DFT results

ωB97M-V//ωB97X-D3(BJ) predicts that gaseous GeOF (name: fluorooxogermanium) (remark: not checked against measurements; spin-contaminated) has a vertical ionization energy of 11.21 eV.
PBE0-D3(BJ)//ωB97X-D3(BJ) gives gaseous Sn(GeH3)Cl3 (name: trichloro(germyl)tin) (remark: not checked against measurements) a vertical ionization energy of 10.31 eV, an adiabatic ionization energy of 9.67 eV, a vertical electron affinity of 0.74 eV, an adiabatic electron affinity of 1.91 eV and an anion vertical detachment energy of 3.37 eV.
r2SCAN-D4//ωB97X-D3(BJ) gives gaseous HfCp(NMe2)3 (name: (cyclopentadienyl)tris(dimethylamido)hafnium) (remark: not checked against measurements) a vertical ionization energy of 6.56 eV and an adiabatic ionization energy of 6.43 eV.
CCSD(T)//ωB97X-D3(BJ) predicts that gaseous SeCl(OMe) (name: chloro(methoxo)selenium) (remark: not checked against measurements) has a vertical ionization energy of 9.04 eV, an adiabatic ionization energy of 8.74 eV, a vertical electron affinity of 0.06 eV, an adiabatic electron affinity of 1.65 eV and an anion vertical detachment energy of 3.53 eV.